Simulation summary

Task: estimate the DFT (r2SCAN) result for intermetallic Sc₅Ru₆Sn (space group P-3m1, #164).
Answer: magnetic moment per atom 0.0 μB/atom

Q: What does DFT (LDA) give for MgZrN2 (space group I41/amd)?
A: The ΔHf is -1.7 eV atom⁻¹.

Q: What does r²SCAN+U give for a neutral Mn vacancy in Mn2VSbO6 (space group P21/c)?
A: The change in net spin moment caused by a single vacancy is 3 μ_B.

Q: What does DFT (r2SCAN) give for La3Ir2 (space group R-3)?
A: The V/N is 27 A^3/atom.